First-principles data

Calculations on the reaction La-O + NH3 → La-NH2 + H-O of one molecule with one La-O bond in La₂Si₂O₇ in non-crystalline form (attack at La in 7-fold O coordination, breaking a typical 2.68 Å bond to O, which has 1 Si and 3 La nearest neighbors and bond angles of 88°, 102° and 105° with that bond) with transition-state theory on r2SCAN+rVV10 (remark: not checked against measurements; a learned potential made the glass; other bonds change too; may be several orders of magnitude too high; the search is unsure in glasses with a metal; rough, as the saddle's unstable mode wasn't resolved; includes a lasting rearrangement of the glass; a higher saddle may lie on the way; no tunnelling or back reaction) yield a log10 per-bond rate (s⁻¹, equilibrated with 1 bar of gas, 25 °C) of -25.6. Calculations on the reaction S-S + NH3 → S-NH2 + H-S of one molecule with one S-S bond in amorphous GeS2 (at one 2.05 Å bond picked for a low transition state and for a low product, with the attacked S bonded to 1 S and 1 Ge, and the leaving S to 1 S and 1 Ge at an angle of 104° to the bond) with transition-state theory on r2SCAN+rVV10 (remark: not checked against measurements; a learned potential made the glass; other bonds change too; no tunnelling or back reaction) yield a log10 per-bond rate (s⁻¹, equilibrated with 1 bar of gas, 400 °C) of -1.9 and a log10 per-bond rate (s⁻¹, equilibrated with 1 bar of gas, 900 °C) of 2.5. With transition-state theory on r2SCAN+rVV10, we obtain for the reaction Ga-O + NH3 → Ga-NH2 + H-O of one molecule with one Ga-O bond in Ga₂O₃ in non-crystalline form (one 1.79 Å bond screened for low saddle-point and product energies, nearest neighbours 4 O for the attacked Ga and 2 Ga for the leaving O, whose bond angle is 103°) (remark: not checked against measurements; a learned potential made the glass; other bonds change too; may be several orders of magnitude too high; the search is unsure in glasses with a metal; rough, as the saddle's unstable mode wasn't resolved; the attacked bond doesn't fully break; includes a lasting rearrangement of the glass; no tunnelling or back reaction) a log10 per-bond rate (s⁻¹, equilibrated with 1 bar of gas, 25 °C) of -0.4. With transition-state theory on r2SCAN+rVV10, we obtain for the reaction P=O + HCl → P(Cl)-OH of one molecule with one P=O bond in B/P co-doped amorphous silica (3 B and 2 P per 14 Si, Si₂₈B₆P₄O₇₅ supercell) (selected typical bond: 1.45 Å, bonds from target P to O: 1.45, 1.56, 1.56 and 1.58 Å, coordination of the double-bond O: 1 P) (remark: not checked against measurements; the glass is a bond-switching model; may be several orders of magnitude too high; rough, as the saddle's unstable mode wasn't resolved; includes a lasting rearrangement of the glass; no tunnelling or back reaction) a log10 per-bond rate (s⁻¹, equilibrated with 1 bar of gas, 25 °C) of -10.3. With transition-state theory on r2SCAN+rVV10, we obtain for the reaction Ca-O + H2 → Ca-H + H-O of one molecule with one Ca-O bond in CaMgSi₂O₆ in non-crystalline form (a single representative Ca–O bond, 2.47 Å, whose attacked Ca has 5 O nearest neighbours and whose leaving O has 1 Si, 2 Mg and 1 Ca at angles of 92°, 97° and 117° to it) (remark: not checked against measurements; a learned potential made the glass; other bonds change too; the search is unsure in glasses with a metal; rough, as the saddle's unstable mode wasn't resolved; includes a lasting rearrangement of the glass; no tunnelling or back reaction) a log10 per-bond rate (s⁻¹, equilibrated with 1 bar of gas, 400 °C) of -14.7 and a log10 per-bond rate (s⁻¹, equilibrated with 1 bar of gas, 900 °C) of -5.7. Calculations on the reaction Si-O + NH3 → Si-NH2 + H-O of one molecule with one Si-O bond in ZrSiO₄ in non-crystalline form (one reaction site chosen for a low transition state: 1.67 Å bond, attacked Si 4-fold coordinated by O, leaving O linked to 1 Si and 2 Zr, making angles of 98° and 105° with the bond) with transition-state theory on r2SCAN+rVV10 (remark: not checked against measurements; a learned potential made the glass; other bonds change too; the search is unsure in glasses with a metal; a higher saddle may lie on the way; no tunnelling or back reaction) yield a log10 per-bond rate (s⁻¹, equilibrated with 1 bar of gas, 400 °C) of 4.2 and a log10 per-bond rate (s⁻¹, equilibrated with 1 bar of gas, 900 °C) of 4.5. With transition-state theory on r2SCAN+rVV10, we obtain for the reaction Ga-O + H2O → Ga-OH + H-O of one molecule with one Ga-O bond in InGaZnO₄ in non-crystalline form (one typical bond, r(Ga–O) = 1.84 Å, CN(attacked Ga) = 4 O, CN(leaving O) = 2 Ga + 1 Zn, θ at O = 118°, 122° relative to the bond) (remark: not checked against measurements; a learned potential made the glass; other bonds change too; the search is unsure in glasses with a metal; the attacked bond doesn't fully break; includes a lasting rearrangement of the glass; no tunnelling or back reaction) a log10 per-bond rate (s⁻¹, equilibrated with 1 bar of gas, 400 °C) of -5.3 and a log10 per-bond rate (s⁻¹, equilibrated with 1 bar of gas, 900 °C) of -1.0. With transition-state theory on r2SCAN+rVV10, we obtain for the reaction Si-H + CH3OH → Si-OCH3 + H2 of one molecule with one Si-H bond in hydrogenated amorphous silicon, with 10% H (modelled as H12Si108) (at one 1.5 Å bond picked for a low transition state, with the attacked Si bonded to H at 1.50, Si at 2.32, Si at 2.36 and Si at 2.37 Å, and the leaving H to 1 Si) (remark: not checked against measurements; a learned potential made the glass; other bonds change too; some cells of the glass have a lower form; may be several orders of magnitude too high; no tunnelling or back reaction) a log10 per-bond rate (s⁻¹, equilibrated with 1 bar of gas, 25 °C) of -15.9. Calculations on the reaction Zn-O + H2 → Zn-H + H-O of one molecule with one Zn-O bond in amorphous Zn2SiO4 (at one 3.4 Å bond picked for a low transition state, with the attacked Zn bonded to 3 O, and the leaving O to 1 Si and 1 Zn at angles of 107° and 120° to the bond) with transition-state theory on r2SCAN+rVV10 (remark: not checked against measurements; a learned potential made the glass; other bonds change too; the search is unsure in glasses with a metal; reducing the cations instead may be far more favourable; the attacked bond doesn't fully break; counted from a lower form of the glass; no tunnelling or back reaction) yield a log10 per-bond rate (s⁻¹, equilibrated with 1 bar of gas, 400 °C) of 6.1 and a log10 per-bond rate (s⁻¹, equilibrated with 1 bar of gas, 900 °C) of 6.3.